Computed values

DFT-PBEsol run on zinc-blende ZnSe (space group F-43m), Sb on Se's site, charge -1 finished: radial distance R of the 4 nearest Zn atoms from Sb = 2.50 Å, Sb–Zn bond-stretching force constant (4 nearest Zn neighbours) = 7.1 eV/Å²